ωB97M-V/C-PCM//B3LYP-D4 gives Ge–Ge bond oxidation in Ge(OH)F₂-GeH₃ (a germanium cluster model) by H₂O₂ in aqueous solution (3 addl. explicit H2O, 1 M etchant, alt. path (not lowest found), stepwise oxidation) (remark: this method missed its lab check; ωB97M-V's barriers for Ge and SiGe are far above those from measured etch rates) a ΔG‡ at 25 °C (maximum rise in G from the reactants or any prior minimum) of 103.6 kJ/mol.
binary-encounter-Bethe (BEB) theory on G0W0 levels//ωB97X-D3(BJ) predicts that gaseous AlMe(OSiMe3) (name: methyl(trimethylsiloxo)aluminium) (remark: not checked against measurements) has a Maxwellian electron-impact ionization rate coefficient at Te = 2 eV of 7.5e-16 m³/s, a Maxwellian electron-impact ionization rate coefficient at Te = 3 eV of 5.2e-15 m³/s, a Maxwellian electron-impact ionization rate coefficient at Te = 5 eV of 3.1e-14 m³/s and a Maxwellian electron-impact ionization rate coefficient at Te = 10 eV of 1.6e-13 m³/s.
rev-vdW-DF2 gives WSe₂ (tungsten diselenide) (P6₃/mmc) (2H, tensile loading ∥ [10-10], uniaxial stress state) (remark: the same calculation in r2SCAN+rVV10 missed its lab check) an ideal tensile strength (first maximum of the true stress) of 22.8 GPa.
r²SCAN+rVV10 predicts that a surface O atom (bonded to H and 2 Mo; donating an H bond to O; 0.5 Å above the adsorbate-free surface's top heavy atom) beside reacted BuPO3H2 (split into C4H10O3P (on Mo) and H (on O)) on 0.5 ML O(3-fold hollow)/Mo(110)-(2×1) (adsorption density 0.55 nm⁻²) (remark: other products may be lower) has an oxygen–hydrogen bond length of 0.97 Å, a distance from O to its nearest bonded Mo neighbour of 2.08 Å, an O-Mo bond length (max) of 2.11 Å and a H···O distance of the donated hydrogen bond of 1.88 Å.